First-principles data

## amorphous SiO2 with 4.1 OH per nm², band of the symmetric C-H stretch of CH2 bonded to C and Si (one mode per cell) at the reacting site after the step O-H* + Si(nPr)(OMe)3 → O-Si(nPr)(OMe)2* + MeOH, 1.5 nm² cell
GGA-PBEsol results
remark: one small patch, and a learned potential made the glass; the product may have lower forms
mean length of the stretching bonds: 1.109 Å

## NH2/H-terminated Si(100)-(2×1) (one of each per dimer, all NH2 on the same side of the dimer row), band of the symmetric N-H stretch of weakly hydrogen-bonded NH2 bonded to Si (one mode per cell) at the reacting site after the step N-H* + MoO2Cl2 → N-MoO2Cl* + HCl, A_cell = 1.2 nm²
GGA-PBEsol results
remark: the product may have lower forms
mean length of the stretching bonds: 1.022 Å